{"compound": "CuPt6Ba2Si", "space_group": "R-3m", "method": "r²SCAN", "Fermi-level DOS projected onto Ba 5d orbitals (per eV per Ba atom)": 0.13, "Fermi-level DOS projected onto Pt 5d orbitals (per eV per Pt atom)": 0.34, "Fermi-level DOS projected onto Cu 3d orbitals (per eV per Cu atom)": 0.22, "Fermi-level DOS projected onto Si 3p orbitals (per eV per Si atom)": 0.26}
{"compound": "Sn4GaTe5", "space_group": "Immm", "method": "r2SCAN+rVV10", "wavelength at the reflectance minimum [nm]": 490, "reflectance at the dip [%]": 63}